First-principles data

compound, space group, case, method, remark, result
a-Al2O3 with an OH site density of 7.2 sites/nm², -, "H2 adsorbed on a full inhibitor layer of (diethylamino)trimethylsilane (bound by SiMe3(NEt2) + H* → SiC3H9* + C4H11N; 2.7 per nm²), 1.11 nm² supercell", rev-vdW-DF2//r²SCAN+rVV10, r2SCAN+rVV10 missed its lab check on layers' densities and losses; one patch of a glass that a learned potential made; the slab has a lower form, molecular adsorption energy (negative if bound) -0.05 eV
one H atom on free-standing pristine hexagonal bilayer SiO2, -, at the transition state for passing through, r²SCAN+rVV10, -, "harmonic wavenumber of the guest with the sheet held still (highest mode) 418 cm-1; harmonic wavenumber of the guest with the sheet held still (2nd highest mode) 401 cm-1; harmonic wavenumber of the guest with the sheet held still (3rd highest mode, negative if imaginary) -274 cm-1"
reaction Ru(tmm)(CO)3* → Ru(CH2C(CH)CH2)(CO)3* + H* on Ru(0001) precovered with 3.8 NH per nm², -, "1.59 nm² cell, tmm: trimethylenemethane", harmonic transition-state theory on r²SCAN+rVV10//rev-vdW-DF2, "the same calculation in rev-vdW-DF2 missed its lab check on clean surfaces' barriers; may be too fast, as any rise to the separated fragments isn't counted", "log10 of the reaction probability per collision from the gas (300 °C, if the layer doesn't block it) 0.0"
"β-Si3N4(0001) (6.0 NH2/nm², 6.0 NH/nm²)", -, "adsorbed product of the step N-H* + Si2H6 → N-SiH3* + SiH4, adsorption density 0.67 nm⁻²", r²SCAN on r²SCAN+rVV10 geometries, the product may have lower forms, shift of the vacuum level by the adsorbate (relative to the adsorbate-free surface) 0.30 eV
a-SiO2, -, "one He atom, transition-state structure in the ring of 9 Si and 9 O forming one cell's limiting constriction, whose centre lies 2.63 Å from the nearest atom of the undistorted network, shortest contact 2.66 Å from guest He to host O", r²SCAN+rVV10, a learned potential made the glass, Bader charge of He -0.01 e; largest displacement of an atom of the glass 0.04 Å; strain energy of the glass 0.00 eV
an extra Cu atom in amorphous Nb2O5, -, "charge +2, mean over cells", DFT (r2SCAN), a learned potential made the glass, Bader charge of Cu (at the transition state of migration) 1.17 e; net spin moment (at the transition state of migration) 1 μB; distance from Cu to its nearest atom (at the transition state of migration) 1.90 Å; strain energy of the glass (at the transition state of migration) 2.00 eV
wet-chemical oxidation of the Ge–Ge bond in the germanium model GeH(OH)2-GeH3 with aqueous H2O2 as the oxidant, -, "1 M etchant, +3 explicit H2O, multi-step oxidation", PBE0-D3(BJ)/SMD//B3LYP-D4, this method missed its lab check, "Gibbs energy of the reactant complex relative to the separated reactants (25 °C) 15.4 kJ/mol; Gibbs energy of the intermediate relative to the separated reactants (adduct, 25 °C) 82.4 kJ/mol; Gibbs energy of the second transition state relative to the separated reactants (Ge-O forms, Ge-Ge breaks and O-O breaks, 25 °C) 126.5 kJ/mol; Gibbs energy of the product complex relative to the separated reactants (25 °C) -348.4 kJ/mol"
WSi2 (tungsten silicide), I4/mmm, Pt_Si, PBEsol on r²SCAN geometries, not checked against measurements; may not be converged with the cell's size, solution energy (against bulk Pt and bulk Si) 1.96 eV
amorphous 2:1:2 indium-gallium-zinc oxide, -, "O atom (neighbours Zn at 1.95 Å (which has 4 O), Zn at 2.09 Å (4 O), In at 2.15 Å (5 O), Zn at 2.16 Å (4 O); 2.66 Å from the defect) at interstitial H (charge 0; as H on metal; nearest metals Zn at 1.7 Å, Ga at 3.0 Å, Zn at 3.4 Å, In at 3.4 Å and In at 3.5 Å)", LAK on r²SCAN geometries, a learned potential made the glass; the structure isn't a minimum in HSE06; this form is never the stable one in HSE06, isotropic ¹⁷O hyperfine coupling -49.9 MHz; principal ¹⁷O hyperfine value (smallest in size) -31.5 MHz; principal ¹⁷O hyperfine value (middle in size) -32.0 MHz; principal ¹⁷O hyperfine value (largest in size) -86.1 MHz
neutral Mg atom interacting with a neutral Y atom in vacuum, -, "lowest state found, a positive value means Y is the positive end of the dipole", scalar-relativistic r²SCAN, -, dipole moment (1.1 Å apart) 3.52 D; dipole moment (1.2 Å apart) 3.39 D; dipole moment (1.3 Å apart) 3.41 D; dipole moment (1.4 Å apart) 3.56 D; dipole moment (1.5 Å apart) 3.73 D; dipole moment (1.6 Å apart) 3.87 D
cyclo[C(CH3)CH2CH2CH2CH2CH2]* on Mo(110), -, -, RPBE//rev-vdW-DF2, the same calculation in rev-vdW-DF2 missed its lab check, formation energy (against CH4(g) and H2(g)) 6.79 eV
gas-phase dissociative ionization e⁻ + AlMe2(SMe) → AlMe2⁺ + SMe + 2 e⁻, -, -, ωB97M-V//ωB97X-D3(BJ), not checked against measurements, thermochemical threshold energy at 0 K 10.00 eV
the reaction Al(Me-amd)(CH3)* → Al(CH3)* + Me-amd* on Al/Co-terminated CoAl(110), -, "Me-amd: N,N'-dimethylacetamidinate", harmonic transition-state theory on r²SCAN+rVV10//rev-vdW-DF2, the same calculation in rev-vdW-DF2 missed its lab check on barriers; the slab's lower magnetic state isn't used, "log10 of the forward rate constant in s⁻¹ (200 °C) 9.9; log10 of the forward rate constant in s⁻¹ (300 °C) 10.1; log10 of the forward rate constant in s⁻¹ (400 °C) 10.3; log10 of the backward rate constant in s⁻¹ (300 °C, per site at unit coverages) 7.3"
V_O with 2 added H near the a-SiO2/a-InGaZnO4 interface, -, "depth in a-SiO2 = 1.6 Å, relative to interface 1", HISS, one site in one model; the passivant doesn't stay bonded at the defect; includes a wider rearrangement of the stack; its depth differs with its charge; the same calculation in HSE06 missed its lab check, transition level above valence band of amorphous InGaZnO4 (+4/+2) 2.68 eV
amorphous 4:2:3 indium-gallium-zinc oxide, -, "O atom (bonded to 2 In and 2 Zn; 2.94 Å from the defect) at interstitial H (charge -1; as a hydroxyl; nearest metals In at 2.3 Å, In at 2.5 Å, Zn at 2.5 Å, In at 2.6 Å and In at 2.8 Å)", DFT (r2SCAN), "not checked against measurements; a learned potential made the glass; metals trap two of the electrons, and in HSE06 such forms are almost never as stable as charge +1; without the cell's charged background, about 0.2 eV higher per unit of positive charge; with the core hole its sign may differ", initial-state O 1s binding-energy shift (relative to its element's mean in the defect-free film) 0.09 eV; initial-state O 1s binding-energy shift (relative to the same atom without the defect) -0.08 eV
Σ73 (830)[001] symmetric tilt grain boundary in fcc Rh, -, -, PBEsol + Landauer transport, the same calculation in r2SCAN missed its lab check, specific resistance 0.510 fΩ m²; mean electron reflection probability 54.5 %; Landauer conductance per area 1.067 ×10¹⁵ S/m²
a-InGaZnO4 obtained at a quenching rate of 3 K ps⁻¹, -, "O atom (bonded to 1 In, 1 Ga and 1 Zn; 2.83 Å from the defect) at an O vacancy (charge +2; the missing O was bonded to 3 In; nearest metals In at 2.2 Å, In at 2.3 Å, In at 2.4 Å, Zn at 2.8 Å and Ga at 3.4 Å)", DFT (r2SCAN), such values missed their lab check; a learned potential made the glass; includes a lasting rearrangement of the glass, quadrupole coupling C_Q of ¹⁷O 6.04 MHz; field-gradient asymmetry η 0.87
clean Si(001)-(2×1) surface, -, "band of the Si-H stretch of SiH bonded to three Si (one mode per cell) at the reacting site after the step SiH3CH3(g) → SiH2CH3* + H* (at the two atoms of one dimer (bare Si and bare Si)), cell area 2.4 nm²", rev-vdW-DF2, not checked against measurements; the product may have lower forms, "infrared intensity (per cell, field normal to the surface) 11 km/mol"
insertion WF6(g) + SiH2(g) → W(SiH2F)F5(g), -, -, ωB97X-D3(BJ), -, "W-F distance (broken bond, in the product) 3.47 Å; W-F Mayer bond order (broken bond, in the product) 0.02; W-Si distance (new bond in the product) 2.54 Å; W-Si Mayer bond order (new bond in the product) 0.92; Si-F distance (new bond in the product) 1.60 Å; Si-F Mayer bond order (new bond in the product) 1.11"
"P-doped silica glass (PSG, atomic P/Si = 1/8, Si32P4O74 supercell)", -, "reaction Si-O + NH3 → Si-NH2 + H-O of one molecule with one Si-O bond, at one 1.65 Å bond picked for a low transition state, with the attacked Si bonded to 4 O, and the leaving O to 1 P and 1 Si at an angle of 153° to the bond, at the transition state", r²SCAN+rVV10, the glass is a bond-switching model; the highest of 2 saddles, distance from the attacked Si to the leaving O 3.83 Å; distance from the attacked Si to the molecule's N 1.67 Å; distance from the molecule's N to the transferred H 2.69 Å; distance from the leaving O to the transferred H 0.97 Å
the reaction cyclo[CH2CH2CH2CHCH]* → cyclo[CH2CH2CHCHCH]* + H* on Si-terminated Mo5Si3(110), -, -, RPBE//rev-vdW-DF2, -, activation barrier from the adsorbed reactant 1.09 eV; energy of the transition state relative to the gas-phase reactant 0.53 eV
gas-phase dissociative ionization e⁻ + Mo(allyl)3 → Mo(allyl)2 + allyl⁺ + 2 e⁻, -, -, r²SCAN-D4//ωB97X-D3(BJ), not checked against measurements; a ground state's spin is unsure, thermochemical threshold energy at 0 K 10.76 eV
clean Cu(111), -, "ethanol adsorbed, 0.88 nm² supercell", r²SCAN+rVV10, -, molecular adsorption energy (negative if bound) -0.65 eV
monoclinic HfO2, P21/c, "F on O's site next to N on O's site, charge -1, spin 1/2, on the O site with 4 Hf at a mean 2.20 Å and the O site with 3 Hf at a mean 2.08 Å, about C1 symmetry, nucleus: Hf with 7 O at 2.05 to 2.23 Å, 3.38 Å from the atom with the most spin", hybrid DFT (HSE06), "hardly checked against measurements for such a metal; the orbital term is left out, and may be large; the isotropic part lacks core polarization", principal ¹⁷⁷Hf hyperfine value (smallest in size) 15.7 MHz; principal ¹⁷⁷Hf hyperfine value (middle in size) 18.5 MHz; principal ¹⁷⁷Hf hyperfine value (largest in size) 18.8 MHz